Calculated properties

[r2SCAN] Zn2Cd3Te4Se (space group Cm), P = 1.5 GPa: hole mass (harmonic mean over directions) = 0.233 m_e